First-principles data

When a niobium interstitial defect (Nb(i)) in diamond cubic silicon [No. 227] (charge +1, spin 1, about C3v symmetry, nucleus: Si with 4 Si at 2.35 to 2.36 Å, 5.95 Å from the atom with the most spin, mean of 6 alike) is calculated with PBEsol on HSE06 geometries (remark: sensitive to the k-mesh), the spin-up minus spin-down electron count in the atom's Voronoi cell is 0.012 electrons.

We ran r²SCAN+rVV10//rev-vdW-DF2 on CH3C(O)NCH2 on the (111) surface of rhodium (remark: the same calculation in rev-vdW-DF2 missed its lab check; the slab's lower magnetic state isn't used) and found that its binding energy to the surface (negative if bound) is -2.86 eV and its energy of formation from CH4(g), NH3(g), H2O(g) and H2(g) is 2.72 eV.

When an O atom (bonded to 3 Ga at 1.91 to 1.97 Å) in amorphous oxide with a metal composition of In:Ga:Zn = 2:2:1 (pristine structure from quench run 5) is calculated with LAK on r²SCAN geometries (remark: such values missed their lab check; a learned potential made the glass), the nuclear quadrupole coupling constant C_Q of ¹⁷O is 4.56 MHz.

We ran RPBE-D3//r²SCAN+rVV10 on CH3F-adsorbed α-quartz SiO2 (0001) surface, 9.7 geminal silanol groups/nm² (coverage 0.70 × 10¹⁴ cm⁻², molecular state) (remark: the same calculation in r2SCAN+rVV10 missed its lab check) and found that its ΔE_ads (negative means binding) is -0.20 eV.

We ran ωB97M-V//ωB97X-D3(BJ) on dissociative electron attachment to gas-phase WHF5 yielding F⁻ and WHF4 (remark: not checked against measurements) and found that its thermochemical threshold at 0 K is 0.89 eV.

We ran LDA on polar orthorhombic Hf0.5Zr0.5O2 (space group 29) with a cation-site Ti fraction of 6.25% (in-plane cell vectors of the polar phase's (001) plane scaled by +3% biaxial strain, own orientation of lowest energy, one special quasi-random Hf15Zr15Ti2O64 cell) (remark: not checked against measurements) and found that its shortest axis of the pseudocubic unit cell is 4.887 angstrom, its intermediate edge length of the pseudocubic cell is 5.125 angstrom and its longest pseudocubic lattice parameter is 5.341 angstrom.

We ran LDA on polar orthorhombic (Pca21) HfO2 with Mo on 12.5% of the cation sites and compensating vacancies on 6.25% of the cation sites (stress-free, one quasi-random Hf26Mo4O64 cell, single domain, axis 1 the long one and 3 along the polarization as counted from fluorite) (remark: not checked against measurements; uncertain, as one strain is very soft; functionals disagree widely) and found that its piezoelectric strain coefficient d33 is -2.3 pm/V.

When a substrate-free HfO2 film 6 cation layers thick, cut parallel to the (001) plane of the tetragonal P42/nmc crystal (Miller indices refer to a 3.6 × 3.6 × 5.2 Å cell, 2×1 supercell, clean surfaces) is calculated with r²SCAN+rVV10 (remark: not checked against measurements; it may have no barrier to the lower form; only metastable; the k-mesh can miss a band edge), the electron affinity measured from the bulk E_C to the mean of the two surface vacuum levels is 3.13 eV.

When thermal ALD of Mo on Mo(110) from MoHCp(CO)3, then O2, then NH3 (doses: 10 Pa for 2 s then 100 Pa for 10 s then 100 Pa for 10 s, with 5 s purges) is calculated with a mean-field microkinetic model on rev-vdW-DF2 (worse than guessing on published processes) (remark: this model missed its lab check; the model has no sink for the precursor's carbon, so any that stays limits growth; saturation is unsure, as dense layers rebuild the surface; rests on which adsorbates are assumed to crowd each other; the precursor may go on decomposing, so the real window may end far lower; the film may be impure), the lower limit of the ALD temperature window (scanned from 50 to 400 °C) is 375 °C.

When antisite tungsten on the silicon sublattice (W(Si)) in tetragonal tungsten disilicide [No. 139] is calculated with r2SCAN, the Ω_rel (supercell size: 225 sites) is 7.9 Å^3, the distance from the point-defect atom to the closest silicon atom is 2.61 angstrom and the Q_Bader(W), defect atom is 0.39 e.

We ran r²SCAN ΔSCF on r²SCAN+rVV10 geometries on a C atom (bonded to H and 2 C, and to 2 Ir of the surface) of intact adsorbed (1,3-cyclohexadiene)(methylcyclopentadienyl)iridium on adsorbate-free Ir(111) (coverage = 0.98/nm2) (remark: not checked against measurements; partly dissociated, with a bond stretched by over 18%) and found that its core-level C 1s binding-energy shift (relative to C bonded to H, 2 C and Ir in gaseous Ir(MeCp)(chd), 1.42, 1.43 and 2.27 Å from its heavy neighbours, after adding the adsorbate-free surface's work function) is 0.29 eV, its initial-state part of the C 1s shift (relative to C bonded to H, 2 C and Ir in gaseous Ir(MeCp)(chd), 1.42, 1.43 and 2.27 Å from its heavy neighbours, after adding the adsorbate-free surface's work function) is 2.86 eV and its final-state (screening) part of the C 1s shift (relative to C bonded to H, 2 C and Ir in gaseous Ir(MeCp)(chd), 1.42, 1.43 and 2.27 Å from its heavy neighbours, after adding the adsorbate-free surface's work function) is -2.57 eV.

When an ordered monolayer of the thiol C8H18S (R-SH → RS* + H*, R = octyl, H* on a surface anion) on clean TiO2 anatase (101) (areal density 3.45 nm⁻², 2-molecule supercell) is calculated with rev-vdW-DF2 (remark: protons moved, so the layer isn't quite the equation's product), the no. of gauche bonds in tails is 0 per cell, the average number of bonds to the surface is 1 per molecule and the avg. bond length, adsorbate S to substrate Ti is 2.77 angstrom.

When the complex formed by a vacancy on the silicon sublattice and a carbon-on-silicon substitution (V(Si)–C(Si)) in zinc-blende SiGe (alloy with ordered site occupancy, spin-only moment 1 μ_B at charge state -1, 0 μ_B at charge state -2) is calculated with r2SCAN (remark: the spin is unsure; the same atoms are lower as another defect; such energies were too low in their lab check), the vertical photoluminescence energy for electron capture at charge -1 is 0.13 eV, the optical ionization energy (vertical) for electron detrapping from charge -2 is 0.33 eV, the vertical luminescence energy for valence-band hole capture, initial defect charge -2 is 0.44 eV and the vertical photoionisation energy for hole release from charge state -1 is 0.65 eV.

We ran HSE06 on r²SCAN geometries on an In atom (bonded to 5 O; to 6 O without the defect; 2.87 Å from the defect) at interstitial H (charge -1; as a hydroxyl; nearest metals In at 2.3 Å, Zn at 2.5 Å, In at 2.6 Å, Zn at 2.8 Å and In at 2.9 Å) in amorphous In-Ga-Zn oxide (In:Ga:Zn = 4:2:3) (remark: such values missed their lab check, which had only other elements; a learned potential made the glass; metals trap two of the electrons, and in HSE06 such forms are almost never as stable as charge +1; includes a lasting rearrangement of the glass) and found that its C_Q(¹¹⁵In) is 157 MHz.

We ran r²SCAN-D4//ωB97X-D3(BJ) on gaseous MoCl(NCMe) (name: (acetonitrile)chloromolybdenum) (remark: not checked against measurements) and found that its anion VDE is 1.65 eV.

We ran r²SCAN+rVV10 on the reaction O-H* + MoCl5 → O-MoCl4* + HCl at a full inhibitor layer of bis(dimethylamino)dimethylsilane (bound by SiMe2(NMe2)2 + H* → SiC4H12N* + C2H7N; 1.4 per nm²) on Cu2O(100) with bridging OH at an areal density of 5.6/nm², standing in for copper's native oxide (1.43 nm² supercell) (remark: not checked against measurements; an unconfirmed saddle) and found that its transition-state energy referenced to the reactants at infinite separation is -1.69 eV, its E_TS − E_IS, with the adsorbed state as initial state (IS) is 0.82 eV and its change in transition-state energy due to the inhibitor (inhibited − uninhibited, most favorable site on each) is 0.55 eV.

We ran ωB97X-D3(BJ) on SiHCl3 + CH3OH → SiHCl2OCH3 + HCl (gas-phase protonolysis) and found that its entropy of activation at 298 K with respect to the free reactants (singlet channel, 1 bar standard state) is -162.0 J/(mol K) and its zero-point energy correction to the activation enthalpy from separated reactants (singlet pathway) is -0.1 kJ/mol.

When the gas-phase dissociative ionization e⁻ + GeH3(iBu) → GeH2(iBu) + H⁺ + 2 e⁻ is calculated with ωB97M-V//ωB97X-D3(BJ) (remark: not checked against measurements), the thermochemical threshold at 0 K is 17.00 eV.

We ran r²SCAN+rVV10 on an inhibitor layer of butyl(dimethylamino)dimethylsilane (bound by SiMe2(nBu)(NMe2) → SiC8H20N* + ½ H2) on clean TiN(100) (0.6 molecules per nm² in a 1.78 nm² surface cell) (remark: this layer may not form) and found that its mean interatomic distance of the C-Ti bonds to the surface is 2.21 angstrom, its mean interatomic distance of the N-Ti bonds to the surface is 2.42 angstrom, its mean Bader charge of the largest adsorbed fragment of a molecule is -0.64 e and its supercell dipole moment change from the uninhibited surface, positive when the positive end points to the vacuum is 0.13 e Å.

When regular Si-O bond near the a-HfO2/a-SiO2 interface (1.3 Å into the amorphous SiO2 from interface 1, total charge 0, reaction: Si-O + a free H atom → Si• + H-O) is calculated with HISS (remark: one path at one site in one model; the bonds that change differ from those named; an end point may not be fully relaxed; not checked against measurements), the energy of the initial state relative to the neutral site alone and a free H atom is 0.13 eV.

When a bilayer of WSSe (S-W-Se from the bottom) on WSe2 midway between AbA BaB and AbA CbC stacking (stacking listed bottom to top, anions in uppercase, layers strained to a common in-plane lattice constant) is calculated with rev-vdW-DF2 (remark: not checked against measurements), the potential step (top vacuum minus bottom vacuum) is 635.5 mV.

When indium-doped ZrO2, monoclinic P21/c polymorph, 6.25% cation-site substitution, 1.56% of O sites vacant as compensation (zero pressure, one Zr30In2O63 SQS) is calculated with r2SCAN (remark: not checked against measurements), the shortest axis of the pseudocubic unit cell is 5.164 angstrom, the intermediate edge length of the pseudocubic cell is 5.221 angstrom and the longest pseudocubic lattice parameter is 5.339 angstrom.

We ran HSE06-D3(BJ)//r²SCAN+rVV10 on the reaction CoCp(CO)2 → Co(C5H5)(CO)* + CO (CoCp(CO)2 = dicarbonyl(cyclopentadienyl)cobalt) on amorphous Al2O3 with 7.2 OH per nm² (1.11 nm² cell) (remark: r2SCAN+rVV10 missed its lab check on barriers; its electronic state is in doubt; one patch of a glass that a learned potential made; the slab has a lower form) and found that its transition-state energy referenced to the reactants at infinite separation is 0.45 eV.

We ran ωB97M-V//PBE0-D3(BJ) on the gas-phase reaction ZrF4 + H2O → ZrF3(OH) + HF (remark: not checked against measurements; the saddle lies below the separated products; the barrier from the reactants' complex may be much higher) and found that its single-step enthalpy of the transition state relative to separated reactants at 298 K is 5.1 kJ/mol, its one-step Gibbs activation energy at 298 K and 1 bar with respect to the free reactants is 44 kJ/mol, its one-step Gibbs activation energy at 500 K and 1 bar with respect to the free reactants is 71 kJ/mol and its one-step Gibbs activation energy at 700 K and 1 bar with respect to the free reactants is 99 kJ/mol.